- tetragonal Ga2SiS (I-42d, No. 122), uniaxial [100] strain of -1%: r2SCAN+D4 energy relative to the unstrained cell 0.462 meV/atom, uniaxial stress, positive in tension -0.689 GPa
- tetragonal Ir3Ga2Al (P4/mmm, No. 123), +1.5% (001) biaxial strain: PBEsol energy relative to the unstrained cell 6.929 meV/atom, mean in-plane stress, positive in tension 4.992 GPa
- orthorhombic TiSi3C4 (Pmm2, No. 25), ε_biax = +1% in the (001) plane, all other strains zero: MS1 energy relative to the unstrained cell 3.065 meV/atom, mean in-plane stress, positive in tension 4.491 GPa
- C54 RuAl2, uniaxial [010] strain of +0.75%: LAK energy relative to the unstrained cell 0.731 meV/atom, uniaxial stress, positive in tension 2.261 GPa